Task: estimate the hybrid DFT (HSE06) result for the (110) surface of ZrCo2Al [Fm-3m] (10.6 Å film).
Answer: magnetization M 0.5 μ_B/atom

Task: estimate the PBEsol+DMFT result for monoclinic ruthenium diselenide [C2/m].
Answer: maximum dynamically screened moment of a d shell in the paramagnetic state 0.017 μB and largest instantaneous d-electron local moment 1.486 μB